| Formula | Symmetry | Theory | Remark | Directionally averaged hole effective mass (harmonic mean) [m0] |
|---|---|---|---|---|
| AlKC₂O₆ | R-3 | DFT-PBEsol | doubtful | 3.930 |